Simulation summary

* BaAl2ZrO6 (R32), at 6 GPa: HSE06@PBE calculated smallest direct gap 5.035 eV
* C4H9PO4Se (Pc), P = 4 GPa: DD-r2SCANH calculated smallest direct gap 6.761 eV